{"compound": "CH3CH2O adsorbed on Ru(0001) precovered with 1.3 PhEt per nm²", "system": "1.59 nm² cell, PhEt: ethylbenzene", "method": "rev-vdW-DF2", "remark": "this method missed its lab check on clean surfaces", "formation energy (against CH4(g), H2O(g) and H2(g)) [eV]": 0.88}
{"compound": "interstitial O in amorphous InGaZnO4 (cooled at 3 K/ps)", "system": "at a site where it rests at charge 0 as a peroxide ion, with O bonded to Zn at 1.97 Å, Ga at 2.11 Å, In at 2.29 Å, and O bonded to Zn at 2.08 Å, Zn at 2.14 Å, Fermi level at the conduction band minimum, against ½O2", "method": "DD-PBE0", "remark": "a learned potential made the glass; not checked against measurements, and a related check on crystals missed; one site in one model", "formation energy (charge -2) [eV]": -1.77}
{"compound": "CHCHCO_ads on rhodium (211)", "method": "optB88-vdW//rev-vdW-DF2", "remark": "the same calculation in rev-vdW-DF2 missed its lab check", "formation energy (against CH4(g), H2O(g) and H2(g)) [eV]": 2.94}
{"compound": "CH2C(O)CHCHCH_ads on molybdenum (110)", "method": "optB88-vdW//rev-vdW-DF2", "remark": "the same calculation in rev-vdW-DF2 missed its lab check", "formation energy (against CH4(g), H2O(g) and H2(g)) [eV]": 2.67}